trigonal In5GaSb6 (P3m1) by PBE+D3 (remark: doubtful: it includes the strain energy of another functional's geometry) -> formation energy from the elements -0.10 eV atom⁻¹
rhombohedral Cd4ZnSe4Te (R3m) by DFT-PBE -> formation energy from the elements -0.57 eV atom⁻¹
trigonal HfZrTiO6 (P3m1) by DFT-r2SCAN -> formation energy from the elements -3.55 eV atom⁻¹
hexagonal Cu3S2Se (P-6m2) by DFT-PBEsol -> formation energy from the elements -0.20 eV atom⁻¹
orthorhombic Ge2SSe (Amm2) by DFT (LDA) -> formation energy from the elements -0.25 eV atom⁻¹
hexagonal GaS (P63mc) by DFT (LDA) (remark: doubtful: it includes the strain energy of another functional's geometry) -> formation energy from the elements -0.76 eV atom⁻¹ [experiment: GaS (hexagonal, P63/mmc): formation enthalpy -209.2 kJ/mol (298 K)]
hexagonal TaC (P63/mmc), initial structure: wurtzite by DFT-PBEsol -> formation energy from the elements -0.46 eV atom⁻¹ [experiment: TaC (cubic, Fm-3m): formation enthalpy -0.7395 eV/atom (298 K)]
orthorhombic PbCdSSe (Pmm2) by AM05 (remark: doubtful: it includes the strain energy of another functional's geometry) -> formation energy from the elements -0.46 eV atom⁻¹
orthorhombic Hg2ZnTe3 (Imm2) by PET-OMAD-S+D3(BJ) (machine-learned potential) -> formation energy from the elements -0.13 eV atom⁻¹
tetragonal Ni2B (I4/mcm) by DFT-PBE (remark: doubtful: it includes the strain energy of another functional's geometry) -> formation energy from the elements -0.28 eV atom⁻¹ [experiment: formation enthalpy -63.8 kJ/mol (tetragonal, 298 K)]
CsCl-type InRh (Pm-3m) by DFT (LDA) (remark: doubtful: it includes the strain energy of another functional's geometry) -> formation energy from the elements -0.43 eV atom⁻¹
orthorhombic Zr2SiAs (Pmn21) by DFT-PBEsol -> formation energy from the elements -0.95 eV atom⁻¹
CsCl-type CsBr (Pm-3m) by DFT-PBE -> formation energy from the elements -1.84 eV atom⁻¹ [experiment: formation enthalpy -395 kJ/mol (298 K)]
VPtS2Se2 (P-3m1) by PBE+D3(BJ) -> formation energy from the elements -0.55 eV atom⁻¹
monoclinic TaWCSi (C2/m) by DFT-PBE (remark: doubtful: it includes the strain energy of another functional's geometry) -> formation energy from the elements -0.18 eV atom⁻¹
MoSeTe (R3m) by PBE+D3(BJ) -> formation energy from the elements -0.45 eV atom⁻¹